Relaxed structures from a DFT study of these cases:
- an O vacancy with added 2 H near the interface of amorphous HfO2 on amorphous SiO2
- an O vacancy near the interface of amorphous HfO2 on amorphous SiO2

They can include metastable forms and reference structures, such as a clean host or a free molecule. Learned potentials proposed many of the starting structures, and made any amorphous part.

A periodic cell (H2Hf40O149Si35, charge +2), relaxed in r2SCAN:
226
Lattice="11 0 0 0 11 0 0 0 24.3671" pbc="T T T"
Si 7.949 2.332 0.206
O 7.048 3.735 0.227
Hf 3.253 10.699 0.296
O 1.166 3.248 0.549
O 0.715 8.608 0.451
Hf 4.32 7.56 0.91
O 6.997 1.225 0.971
Hf 10.641 4.653 1.047
O 9.284 2.779 1.051
O 8.792 5.775 1.101
O 6.235 8.046 1.218
Hf 10.754 10.213 1.259
O 1.529 0.195 1.357
O 9.003 8.653 1.399
Hf 7.254 10.053 1.515
O 3.958 0.802 1.918
O 3.407 9.225 1.937
O 9.066 0.123 1.997
Hf 2.23 2.09 2.051
O 0.539 5.958 2.289
O 4.157 3.25 2.438
O 3.382 6.657 2.467
Hf 7.773 4.88 2.592
Hf 5.638 1.882 2.762
O 0.228 1.71 2.993
O 7.376 2.926 3.004
O 0.163 9.04 2.977
O 5.844 10.762 3.004
Hf 9.249 1.885 3.084
O 9.711 4.181 3.095
O 1.744 3.666 3.337
O 5.875 5.31 3.345
Hf 1.65 7.624 3.261
O 7.588 9.14 3.335
Hf 9.333 8.185 3.477
Hf 3.81 4.93 3.561
Hf 3.719 10.428 3.566
O 8.173 6.447 3.847
O 2.567 1.032 3.975
Hf 0.239 5.035 4.268
O 8.227 0.556 4.411
O 2.768 8.743 4.519
O 2.114 5.994 4.581
O 10.884 7.101 4.56
O 5.336 1.691 4.731
Hf 1.086 2.074 4.917
Hf 6.74 10.048 4.91
O 9.885 2.399 5.192
Hf 6.569 6.154 5.224
O 3.758 3.833 5.301
O 4.726 10.118 5.277
O 4.489 6.236 5.432
O 6.192 8.14 5.443
O 9.14 8.86 5.425
O 0.239 0.228 5.46
O 7.177 4.293 5.671
O 1.126 3.913 5.767
O 9.923 5.255 5.857
Hf 9.241 0.46 6.12
Hf 4.221 8.245 6.116
Hf 4.377 2.229 6.391
Hf 8.809 3.696 6.467
Hf 2.661 5.171 6.493
Hf 9.914 7.259 6.463
O 2.291 1.539 6.67
O 7.422 10.607 6.786
O 7.937 6.632 6.901
O 0.373 8.579 7.088
Hf 1.221 10.555 7.053
O 8.309 1.882 7.202
O 2.797 9.368 7.279
O 4.771 0.543 7.601
O 0.89 5.936 7.555
O 3.26 6.845 7.577
O 5.776 2.802 7.803
O 3.254 3.765 7.894
O 10.388 10.987 7.88
O 5.058 8.668 7.962
Hf 6.737 0.93 8.222
O 0.305 3.122 8.203
O 5.623 5.691 8.31
O 8.92 4.301 8.449
Hf 1.623 7.736 8.461
O 2.099 0.241 8.832
Hf 1.983 2.273 8.804
Hf 7.624 5.982 8.802
O 9.693 6.762 8.946
Hf 3.994 10.212 8.92
Hf 10.909 4.812 9.077
Hf 4.929 3.981 9.408
Hf 4.767 7.245 9.4
O 6.162 10.395 9.5
O 8.57 1.086 9.632
O 3.095 8.453 9.706
O 0.41 9.106 9.728
O 3.72 2.283 9.847
O 6.866 7.535 9.771
Hf 10.25 10.876 9.824
O 6.885 4.412 10.069
O 1 6.461 10.069
O 6.24 1.867 10.307
O 3.772 5.623 10.305
Hf 8.218 2.953 10.428
O 1.505 3.957 10.502
O 0.362 1.344 10.553
H 6.548 1.03 10.736
Hf 10.346 7.658 10.69
O 9.095 9.34 10.675
O 9.945 3.938 10.833
Hf 7.073 9.298 10.885
O 5.091 8.455 11.207
O 4.011 10.811 11.209
H 4.809 3.696 11.399
O 8.822 6.603 11.565
Hf 4.318 1.842 11.724
Hf 2.144 5.654 11.669
Hf 0.335 2.863 11.866
O 7.232 10.941 12.016
Si 4.217 9.464 12.129
O 8.233 2.346 12.299
O 2.47 2.155 12.442
O 0.6 7.103 12.374
O 7.198 8.176 12.842
O 2.876 8.854 12.78
Si 7.258 1.234 13.008
Si 8.322 6.974 13.036
O 5.727 1.771 13.083
O 0.968 4.451 13.149
O 3.333 6.104 13.189
O 5.199 9.772 13.414
O 0.273 1.904 13.631
O 9.53 7.73 13.812
Si 1.82 1.546 13.85
O 7.692 5.801 13.929
Si 0.112 7.428 13.918
O 2.06 10.982 13.871
Si 6.197 8.684 14.093
Si 2.244 9.434 14.172
O 0.819 8.76 14.438
O 7.821 0.842 14.458
O 9.641 4.215 14.45
Si 4.287 6.134 14.488
O 5.388 7.352 14.459
Si 0.216 4.615 14.644
O 4.98 4.665 14.622
O 0.398 6.204 14.907
O 2.684 2.236 14.993
Si 8.301 4.861 15.119
O 7.209 9.359 15.155
O 3.191 9.231 15.442
O 7.173 3.829 15.662
Si 7.889 10.783 15.657
Si 5.564 3.894 15.938
O 3.531 6.372 15.912
O 0.7 3.88 15.985
O 4.955 2.41 16.192
O 9.414 10.77 16.214
Si 3.417 1.969 16.416
O 8.77 5.793 16.351
O 7.042 0.246 16.944
O 3.178 0.45 16.857
O 0.41 1.379 16.875
Si 3.455 9.873 16.904
Si 0.966 2.882 17.243
O 4.998 9.738 17.244
O 5.063 4.724 17.252
Si 4.294 6.16 17.336
Si 10.117 0.565 17.453
O 2.571 2.863 17.471
O 5.503 7.204 17.565
Si 8.93 5.738 17.959
O 2.605 9.065 17.997
Si 6.275 10.312 18
O 9.214 1.694 18.216
O 10.294 6.479 18.392
O 8.806 4.224 18.477
O 3.228 6.472 18.512
O 7.113 9.01 18.484
O 0.239 3.325 18.619
O 10.456 10.488 18.61
O 7.759 6.497 18.706
Si 6.553 7.512 18.75
Si 9.694 3.016 19.036
Si 2.67 7.891 19.114
O 5.954 0.189 19.308
O 1.2 7.683 19.654
Si 10.689 7.199 19.784
Si 9.866 10.129 20.081
O 5.92 7.276 20.214
O 9.811 8.516 20.169
O 3.596 8.389 20.361
O 8.391 10.739 20.36
Si 6.941 0.426 20.562
O 9.521 2.861 20.652
O 7.08 2.017 20.767
O 10.533 6.114 20.99
Si 4.692 7.549 21.215
O 10.867 10.807 21.169
Si 8.212 2.796 21.61
O 3.962 6.198 21.731
O 6.214 10.822 21.866
O 7.707 4.268 22.05
Si 10.72 6.551 22.539
O 1.07 7.508 22.486
O 5.336 8.405 22.453
Si 0.399 0.285 22.604
O 0.965 1.822 22.576
O 2.579 4.044 22.774
O 5.169 4.138 22.807
Si 3.848 5.08 22.912
O 8.382 2.001 23.04
O 9.45 7.412 23.015
Si 6.07 9.739 23.021
O 1.713 10.26 22.96
Si 6.647 4.612 23.231
Si 1.93 2.753 23.506
Si 1.583 8.639 23.481
O 10.901 5.337 23.599
O 6.715 6.156 23.604
O 7.483 9.414 23.771
O 10.394 10.994 23.808
O 3.15 8.591 23.903
O 3.015 1.747 24.192
O 3.866 5.88 24.312
Hf 8.056 7.43 24.35
O 5.216 10.329 24.281

A periodic cell (H2Hf40O149Si35, charge +2), relaxed in r2SCAN:
226
Lattice="11 0 0 0 11 0 0 0 24.3671" pbc="T T T"
O 7 3.655 0.114
Hf 8.011 7.367 0.056
Si 7.96 2.323 0.163
Hf 3.228 10.706 0.263
O 1.139 3.261 0.548
O 0.714 8.61 0.469
O 7.013 1.195 0.932
Hf 4.307 7.57 0.885
O 9.286 2.773 1.033
Hf 10.586 4.65 1.085
O 8.704 5.738 1.242
O 6.22 8.033 1.238
Hf 10.749 10.226 1.245
O 1.514 0.217 1.328
O 8.995 8.654 1.428
Hf 7.257 10.051 1.507
O 3.939 0.817 1.875
O 3.357 9.23 1.924
O 9.072 0.129 2.002
Hf 2.217 2.106 2.023
O 0.535 5.969 2.3
O 4.172 3.279 2.392
O 3.374 6.673 2.439
Hf 5.646 1.89 2.659
O 7.37 2.928 2.924
Hf 7.791 4.915 2.868
O 0.237 1.719 2.978
O 0.188 9.095 2.98
O 5.812 10.767 2.96
Hf 9.258 1.902 3.063
O 9.754 4.167 3.157
Hf 1.662 7.664 3.233
O 1.758 3.678 3.33
O 5.854 5.415 3.384
O 7.588 9.217 3.366
Hf 3.83 4.946 3.519
Hf 9.342 8.281 3.499
Hf 3.708 10.449 3.535
O 2.582 1.061 3.948
O 8.2 6.599 3.971
Hf 0.304 5.068 4.28
O 8.226 0.615 4.404
O 2.787 8.761 4.518
O 2.156 6.025 4.574
O 10.902 7.151 4.553
O 5.4 1.687 4.65
Hf 1.098 2.094 4.901
Hf 6.698 10.169 4.896
O 9.935 2.417 5.196
O 3.842 3.877 5.264
O 7.416 4.381 5.277
Hf 6.56 6.258 5.315
O 4.684 10.21 5.288
O 6.188 8.241 5.443
O 0.252 0.239 5.46
O 4.504 6.312 5.516
O 9.188 8.97 5.463
O 1.209 3.924 5.767
O 10.031 5.294 5.905
Hf 9.244 0.467 6.112
Hf 4.22 8.331 6.141
Hf 4.419 2.22 6.288
Hf 8.858 3.745 6.4
Hf 9.912 7.312 6.425
Hf 2.742 5.217 6.492
O 2.328 1.546 6.621
O 7.386 10.685 6.781
O 7.944 6.625 6.902
O 0.4 8.541 7.095
Hf 1.172 10.543 7.063
O 8.341 1.94 7.159
O 2.787 9.409 7.299
O 5.853 2.895 7.588
O 1.011 5.874 7.625
O 3.316 6.9 7.616
O 4.776 0.629 7.677
O 3.345 3.775 7.835
O 10.345 10.951 7.87
O 5.068 8.78 8.003
Hf 6.773 1.094 8.197
O 0.295 3.068 8.223
O 5.688 5.691 8.3
O 8.926 4.331 8.385
Hf 1.631 7.708 8.5
Hf 2.066 2.331 8.641
O 2.042 0.293 8.82
Hf 7.679 5.999 8.85
Hf 3.918 10.259 8.924
O 9.733 6.755 8.969
Hf 10.904 4.776 9.086
Hf 5.055 3.914 9.405
Hf 4.772 7.247 9.373
O 8.52 1.085 9.606
O 6.878 7.612 9.702
O 3.098 8.47 9.723
O 0.403 9.086 9.724
O 6.182 10.495 9.655
O 3.688 2.3 9.825
Hf 10.182 10.851 9.835
O 6.177 2.11 10.078
O 6.953 4.535 10.146
O 1.018 6.445 10.101
H 6.181 0.222 10.316
O 3.803 5.627 10.297
Hf 8.13 2.908 10.502
O 1.495 3.934 10.495
O 0.21 1.21 10.743
Hf 10.392 7.642 10.726
O 9.117 9.308 10.733
O 9.917 3.899 10.816
Hf 7.137 9.147 11.037
O 5.101 8.411 11.223
O 4.019 10.785 11.195
H 4.776 3.716 11.419
O 8.782 6.648 11.561
Hf 4.297 1.852 11.681
Hf 2.184 5.609 11.657
Hf 0.325 2.84 11.858
Si 4.213 9.432 12.123
O 7.262 10.829 12.075
O 8.176 2.294 12.342
O 2.464 2.108 12.432
O 0.604 7.067 12.4
O 2.858 8.85 12.768
O 7.192 8.117 12.917
Si 7.214 1.153 13.011
O 5.686 1.687 13.036
O 0.981 4.432 13.143
Si 8.333 6.916 13.074
O 3.346 6.07 13.203
O 5.189 9.72 13.421
O 0.284 1.95 13.672
Si 1.816 1.528 13.855
O 7.698 5.722 13.924
O 9.537 7.658 13.855
O 1.99 10.954 13.887
Si 0.127 7.372 13.95
Si 6.163 8.646 14.151
Si 2.229 9.412 14.171
O 7.734 0.816 14.494
O 9.655 4.175 14.477
Si 4.28 6.08 14.512
O 5.381 7.303 14.506
O 0.826 8.707 14.468
Si 0.24 4.559 14.644
O 4.987 4.619 14.647
O 0.419 6.147 14.932
O 2.728 2.187 14.981
Si 8.314 4.816 15.142
O 7.18 9.326 15.197
O 3.207 9.209 15.422
O 7.184 3.795 15.697
Si 7.855 10.759 15.689
O 3.519 6.315 15.933
O 0.733 3.83 15.983
Si 5.574 3.849 15.964
O 4.979 2.357 16.206
O 9.395 10.755 16.2
Si 3.438 1.919 16.414
O 8.767 5.785 16.353
O 3.187 0.403 16.86
O 0.423 1.331 16.87
Si 3.446 9.824 16.901
O 7.029 0.199 16.995
Si 0.987 2.832 17.239
O 5.052 4.669 17.277
O 4.981 9.674 17.273
Si 10.118 0.532 17.439
Si 4.286 6.106 17.356
O 2.591 2.81 17.47
O 5.503 7.143 17.577
Si 8.938 5.718 17.962
O 2.566 9.006 17.965
Si 6.252 10.255 18.036
O 9.222 1.667 18.199
O 8.832 4.194 18.447
O 10.295 6.464 18.408
O 3.22 6.431 18.528
O 7.096 8.955 18.514
O 0.261 3.281 18.613
O 10.443 10.448 18.593
O 7.76 6.45 18.726
Si 6.544 7.454 18.769
Si 9.71 2.986 19.017
Si 2.658 7.858 19.108
O 5.921 0.127 19.344
O 1.204 7.639 19.689
Si 10.683 7.176 19.807
Si 9.858 10.111 20.071
O 5.903 7.211 20.229
O 9.817 8.5 20.185
O 3.609 8.398 20.321
O 8.38 10.707 20.345
Si 6.935 0.396 20.571
O 9.531 2.837 20.628
O 7.084 1.987 20.748
O 10.488 6.104 21.02
O 10.854 10.815 21.148
Si 4.671 7.543 21.205
Si 8.219 2.776 21.581
O 3.886 6.227 21.726
O 6.236 10.815 21.901
O 7.689 4.246 21.987
O 5.322 8.394 22.444
O 1.014 7.499 22.508
Si 0.371 0.287 22.59
O 0.929 1.827 22.575
Si 10.657 6.549 22.57
O 5.133 4.16 22.728
O 2.536 4.065 22.771
Si 3.815 5.091 22.892
O 8.431 1.984 23.006
Si 6.066 9.713 23.033
O 1.682 10.257 22.951
O 9.397 7.406 23.068
Si 6.624 4.581 23.17
Si 1.892 2.768 23.497
Si 1.554 8.635 23.48
O 10.822 5.334 23.637
O 6.719 6.119 23.579
O 7.466 9.37 23.797
O 10.366 10.978 23.79
O 3.126 8.59 23.878
O 2.99 1.762 24.165
O 3.87 5.881 24.3
O 5.192 10.297 24.283

A periodic cell (H2Hf40O149Si35, charge +1, net moment 1 μB), relaxed in r2SCAN:
226
Lattice="11 0 0 0 11 0 0 0 24.3671" pbc="T T T"
O 6.977 3.62 0.114
Hf 7.98 7.343 0.103
Si 7.949 2.302 0.17
Hf 3.196 10.699 0.27
O 0.676 8.598 0.488
O 1.101 3.253 0.567
O 6.993 1.172 0.928
Hf 4.277 7.571 0.888
O 9.271 2.748 1.041
Hf 10.538 4.639 1.114
O 1.477 0.206 1.335
O 8.658 5.72 1.296
O 6.191 8.031 1.255
Hf 10.716 10.211 1.278
O 8.966 8.637 1.463
Hf 7.25 10.036 1.536
O 3.906 0.811 1.879
O 3.351 9.236 1.917
O 9.043 0.124 2.025
Hf 2.177 2.093 2.046
O 0.499 5.952 2.317
O 4.147 3.276 2.377
O 3.345 6.674 2.434
Hf 5.625 1.881 2.626
O 7.347 2.917 2.926
O 5.792 10.755 2.949
O 0.208 1.678 3.013
Hf 7.755 4.912 2.96
O 0.165 9.08 3.006
Hf 9.237 1.894 3.104
O 9.736 4.141 3.178
O 1.714 3.652 3.339
Hf 1.633 7.642 3.257
O 5.826 5.426 3.406
O 7.584 9.231 3.408
Hf 3.83 4.943 3.506
Hf 3.689 10.443 3.546
Hf 9.325 8.276 3.574
O 2.563 1.053 3.959
O 8.178 6.61 4.034
Hf 0.281 5.043 4.306
O 8.233 0.615 4.448
O 2.778 8.753 4.51
O 5.402 1.664 4.614
O 2.153 6.005 4.564
O 10.91 7.125 4.59
Hf 1.08 2.076 4.94
Hf 6.674 10.199 4.918
O 9.917 2.419 5.234
O 3.842 3.875 5.237
O 7.407 4.393 5.266
O 4.654 10.232 5.309
Hf 6.561 6.284 5.427
O 6.162 8.258 5.444
O 0.252 0.243 5.54
O 9.215 8.946 5.517
O 4.493 6.321 5.553
O 1.215 3.918 5.779
O 9.998 5.255 5.925
Hf 9.235 0.452 6.186
Hf 4.193 8.344 6.166
Hf 4.424 2.209 6.251
Hf 8.808 3.718 6.437
Hf 2.744 5.233 6.473
Hf 9.955 7.284 6.5
O 2.336 1.549 6.629
O 7.368 10.674 6.788
O 7.967 6.664 6.954
O 0.41 8.584 7.139
O 8.35 1.916 7.241
Hf 1.197 10.61 7.167
O 2.788 9.44 7.342
O 5.869 2.908 7.502
O 0.975 5.908 7.564
O 3.294 6.885 7.64
O 4.709 0.691 7.714
O 3.398 3.793 7.792
O 10.349 10.966 7.949
O 5.059 8.737 7.988
O 0.337 3.029 8.208
O 5.765 5.735 8.242
Hf 6.728 1.033 8.298
O 8.935 4.346 8.403
Hf 1.623 7.719 8.521
Hf 2.147 2.395 8.662
O 2.089 0.38 8.92
O 9.779 6.798 8.924
Hf 10.921 4.755 9.039
Hf 7.734 6.081 8.951
Hf 4.011 10.254 8.985
Hf 5.169 3.937 9.258
Hf 4.773 7.24 9.402
O 6.104 10.484 9.544
O 8.488 1.033 9.674
O 3.096 8.455 9.732
O 6.815 7.617 9.797
O 0.41 9.076 9.796
O 3.735 2.513 9.936
Hf 10.119 10.798 9.914
O 6.233 2.24 9.966
O 1.024 6.375 10.08
O 6.983 4.596 10.164
O 3.9 5.566 10.292
O 1.511 3.838 10.398
Hf 8.14 2.919 10.488
O 9.034 9.236 10.681
O 9.958 3.888 10.779
Hf 10.407 7.619 10.758
Hf 7.009 9.383 10.925
O 0.015 1.086 11.035
O 5.025 8.512 11.249
O 4.016 10.874 11.231
O 8.786 6.529 11.454
Hf 2.251 5.593 11.668
Hf 4.206 1.904 11.761
Hf 0.366 2.853 11.793
H 4.79 3.853 11.77
H 4.007 3.944 12.205
Si 4.172 9.541 12.185
O 7.328 10.876 12.168
O 8.107 2.389 12.345
O 0.706 7.061 12.36
O 2.297 1.831 12.498
O 7.196 8.131 12.816
O 2.757 9.158 12.848
Si 8.328 6.93 12.945
Si 7.197 1.224 13.041
O 1.06 4.446 13.003
O 5.653 1.719 13.051
O 3.375 6.287 13.169
O 5.204 9.761 13.448
O 9.603 7.671 13.634
O 0.297 2.391 13.904
O 7.725 5.782 13.882
Si 0.152 7.216 13.907
Si 1.642 1.472 13.969
Si 6.245 8.69 14.083
O 1.241 10.925 14.053
Si 2.009 9.521 14.252
O 9.549 4.056 14.434
O 7.723 0.944 14.542
Si 0.188 4.25 14.522
Si 4.281 6.223 14.497
O 5.446 7.378 14.542
O 4.905 4.716 14.618
O 0.907 8.429 14.62
O 0.271 5.904 14.78
O 2.748 1.871 15.04
Si 8.303 4.845 15.092
O 7.287 9.382 15.106
O 3.078 9.613 15.438
O 7.116 3.897 15.666
Si 7.907 10.811 15.657
Si 5.515 3.936 15.922
O 3.498 6.471 15.907
O 0.677 3.817 16.015
O 4.962 2.432 16.171
O 9.456 10.815 16.157
O 8.79 5.791 16.314
Si 3.464 1.927 16.498
O 0.491 1.321 16.936
O 7.105 0.168 17.006
Si 3.471 9.935 16.965
O 5.034 9.67 17.14
O 3.33 0.512 17.235
O 4.971 4.736 17.235
Si 0.991 2.86 17.268
Si 4.206 6.165 17.343
Si 10.149 0.54 17.442
O 2.601 2.921 17.436
O 5.404 7.188 17.665
Si 8.928 5.723 17.923
O 2.624 9.026 17.98
Si 6.267 10.227 17.995
O 9.247 1.677 18.189
O 8.855 4.199 18.42
O 10.254 6.5 18.416
O 3.11 6.424 18.505
O 7.08 8.928 18.528
O 10.424 10.433 18.59
O 0.276 3.28 18.661
O 7.699 6.402 18.662
Si 6.515 7.434 18.798
Si 9.713 2.994 19.02
Si 2.631 7.867 19.115
O 5.897 0.102 19.299
O 1.162 7.707 19.689
Si 10.652 7.197 19.818
Si 9.83 10.116 20.07
O 9.77 8.509 20.206
O 5.926 7.19 20.281
O 3.609 8.355 20.328
O 8.354 10.723 20.312
Si 6.893 0.369 20.544
O 9.478 2.834 20.622
O 7.028 1.959 20.759
O 10.465 6.116 21.025
Si 4.663 7.507 21.228
O 10.81 10.823 21.159
Si 8.171 2.754 21.58
O 3.867 6.189 21.724
O 6.209 10.739 21.856
O 7.635 4.223 21.985
O 0.971 7.489 22.528
O 5.288 8.351 22.485
Si 0.322 0.277 22.612
O 0.877 1.819 22.598
Si 10.613 6.539 22.589
O 2.494 4.052 22.784
O 5.094 4.135 22.759
Si 3.779 5.071 22.909
O 8.408 1.968 23.004
Si 6.041 9.686 23.037
O 1.636 10.246 22.958
O 9.348 7.389 23.088
Si 6.59 4.558 23.188
Si 1.847 2.758 23.518
Si 1.511 8.627 23.498
O 6.694 6.093 23.605
O 10.769 5.32 23.651
O 7.434 9.354 23.816
O 10.323 10.953 23.811
O 3.084 8.583 23.883
O 2.951 1.752 24.169
O 5.147 10.307 24.249
O 3.83 5.878 24.304

A periodic cell (H2Hf40O149Si35, charge +1, net moment 1 μB), relaxed in r2SCAN:
226
Lattice="11 0 0 0 11 0 0 0 24.3671" pbc="T T T"
O 6.968 3.64 0.111
Hf 7.995 7.348 0.077
Si 7.934 2.318 0.178
Hf 3.212 10.714 0.271
O 1.119 3.254 0.55
O 0.69 8.605 0.453
Hf 4.285 7.572 0.895
O 6.991 1.191 0.952
O 9.266 2.769 1.036
Hf 10.562 4.646 1.104
O 6.204 8.018 1.235
Hf 10.732 10.216 1.235
O 1.492 0.215 1.312
O 8.674 5.738 1.294
O 8.986 8.645 1.426
Hf 7.248 10.045 1.509
O 3.913 0.814 1.885
O 3.323 9.219 1.937
O 9.06 0.123 1.979
Hf 2.193 2.105 2.039
O 0.527 5.957 2.301
O 4.174 3.275 2.404
O 3.374 6.665 2.449
Hf 5.633 1.881 2.685
O 7.356 2.931 2.942
O 5.775 10.74 2.944
O 0.232 1.692 2.988
Hf 7.786 4.919 2.958
O 0.181 9.084 2.97
Hf 9.248 1.894 3.068
O 9.756 4.154 3.169
Hf 1.654 7.651 3.248
O 1.747 3.671 3.323
O 5.855 5.41 3.447
O 7.573 9.192 3.355
Hf 3.838 4.936 3.544
Hf 9.335 8.265 3.502
Hf 3.674 10.437 3.552
O 2.565 1.054 3.956
O 8.198 6.607 4.05
Hf 0.31 5.047 4.295
O 8.197 0.594 4.359
O 10.9 7.134 4.546
O 2.755 8.753 4.548
O 2.155 6.01 4.575
O 5.386 1.652 4.666
Hf 1.091 2.056 4.937
Hf 6.65 10.159 4.858
O 9.947 2.382 5.164
O 3.857 3.85 5.267
O 7.466 4.388 5.318
O 4.646 10.209 5.301
Hf 6.551 6.254 5.419
O 6.138 8.232 5.425
O 9.224 8.984 5.443
O 0.27 0.221 5.525
O 4.484 6.308 5.547
O 1.23 3.9 5.758
O 10.047 5.289 5.937
Hf 9.239 0.38 6.069
Hf 4.181 8.343 6.186
Hf 4.406 2.185 6.329
Hf 8.907 3.688 6.431
Hf 9.922 7.312 6.433
Hf 2.756 5.221 6.498
O 2.334 1.501 6.681
O 7.338 10.635 6.712
O 7.956 6.684 6.956
O 8.355 1.87 7.102
O 0.474 8.459 7.095
Hf 1.096 10.505 7.176
O 2.823 9.536 7.454
O 5.863 2.815 7.613
O 1.052 5.826 7.643
O 3.304 6.915 7.611
O 4.745 0.587 7.717
O 3.369 3.768 7.808
O 10.12 10.668 7.8
O 5.131 8.67 8.011
O 0.194 3.085 8.08
Hf 6.818 0.972 8.17
O 5.718 5.699 8.26
O 8.891 4.304 8.388
Hf 1.968 2.38 8.626
Hf 1.649 7.662 8.578
Hf 7.678 5.983 8.895
O 1.314 0.49 8.962
O 9.754 6.712 8.988
Hf 4.206 10.166 9.028
Hf 10.894 4.775 9.053
Hf 5.013 3.872 9.341
Hf 4.798 7.188 9.448
O 8.525 1.077 9.537
O 6.26 10.428 9.493
O 3.142 8.409 9.746
O 3.641 2.259 9.804
O 0.453 9.022 9.753
Hf 10.262 10.821 9.81
O 6.843 7.511 9.876
O 6.206 2.015 10.108
O 6.93 4.413 10.085
O 1.039 6.339 10.14
O 1.42 3.735 10.324
O 3.875 5.533 10.275
Hf 8.227 2.886 10.465
H 6.158 1.147 10.551
O 9.132 9.3 10.673
O 9.912 3.966 10.808
Hf 10.419 7.597 10.781
Hf 7.122 9.332 10.93
O 10.656 1.142 11.192
O 5.065 8.606 11.22
O 4.043 10.94 11.163
O 8.824 6.614 11.603
Hf 2.292 5.516 11.736
Hf 4.029 2.102 11.77
Hf 0.288 2.856 11.832
O 7.201 10.951 12.064
H 3.376 3.924 12.188
Si 4.2 9.645 12.161
O 8.044 2.414 12.33
O 0.649 7.088 12.407
O 2.117 1.764 12.454
O 2.778 9.257 12.823
O 7.228 8.226 12.872
Si 7.088 1.275 12.997
O 5.555 1.812 12.956
O 0.978 4.457 13.019
Si 8.352 7.015 13.08
O 3.342 6.344 13.187
O 5.2 9.845 13.45
O 9.598 7.722 13.838
Si 1.549 1.456 13.975
O 0.225 2.399 13.953
O 7.677 5.872 13.974
Si 0.156 7.234 13.969
Si 6.211 8.762 14.099
O 1.19 10.906 14.122
Si 2.038 9.536 14.253
O 9.5 4.11 14.431
O 7.578 0.958 14.503
Si 0.139 4.269 14.549
Si 4.269 6.272 14.502
O 5.409 7.443 14.508
O 4.902 4.773 14.616
O 0.999 8.402 14.658
O 0.282 5.91 14.829
O 2.715 1.892 14.976
Si 8.27 4.884 15.132
O 7.223 9.427 15.164
O 3.13 9.635 15.423
O 7.092 3.918 15.688
Si 7.817 10.881 15.664
Si 5.488 3.964 15.911
O 3.513 6.521 15.925
O 0.593 3.82 16.05
O 4.929 2.457 16.105
O 9.371 10.911 16.142
Si 3.435 1.951 16.435
O 8.779 5.79 16.372
O 7.015 0.239 17.015
O 0.464 1.319 16.951
Si 3.455 9.961 16.964
O 3.33 0.544 17.189
O 4.928 4.727 17.239
O 4.995 9.649 17.234
Si 0.965 2.859 17.277
Si 4.249 6.199 17.343
Si 10.101 0.566 17.442
O 2.577 2.935 17.388
O 5.523 7.149 17.6
Si 8.961 5.735 17.971
O 2.568 9.082 17.977
Si 6.248 10.253 18.021
O 9.229 1.701 18.224
O 10.314 6.494 18.416
O 8.868 4.222 18.495
O 3.188 6.508 18.521
O 7.11 8.967 18.506
O 10.356 10.425 18.561
O 0.289 3.268 18.693
O 7.784 6.466 18.75
Si 6.564 7.465 18.782
Si 9.726 3.003 19.062
Si 2.642 7.929 19.117
O 5.895 0.099 19.347
O 1.188 7.716 19.707
Si 10.681 7.202 19.82
Si 9.824 10.115 20.065
O 5.906 7.238 20.239
O 9.79 8.507 20.208
O 3.607 8.43 20.337
O 8.351 10.707 20.368
Si 6.9 0.383 20.577
O 9.513 2.825 20.666
O 7.053 1.975 20.753
O 10.492 6.115 21.023
O 10.841 10.834 21.118
Si 4.662 7.552 21.207
Si 8.188 2.757 21.596
O 3.872 6.23 21.71
O 6.201 10.804 21.909
O 7.659 4.231 21.989
O 1.008 7.485 22.516
O 5.306 8.383 22.463
Si 0.355 0.284 22.573
O 0.916 1.824 22.572
Si 10.642 6.546 22.582
O 5.105 4.164 22.726
O 2.512 4.069 22.772
Si 3.79 5.1 22.885
O 1.666 10.252 22.928
O 8.394 1.965 23.02
Si 6.049 9.703 23.047
O 9.377 7.397 23.078
Si 6.599 4.572 23.174
Si 1.874 2.766 23.501
Si 1.541 8.637 23.474
O 10.792 5.328 23.648
O 6.709 6.107 23.581
O 7.452 9.361 23.803
O 10.351 10.963 23.77
O 3.11 8.601 23.884
O 2.98 1.761 24.156
O 3.842 5.896 24.287
O 5.179 10.289 24.299
